Simulation summary

formula & case & theory & mean distance from C to 4 Al neighbours (for the defect's C) [Å] \\
\hline
α-Al2O3 & O monovacancy next to O-site C, charge state -1, C1 symmetry & RPBE at r²SCAN's lattice & 1.878 \\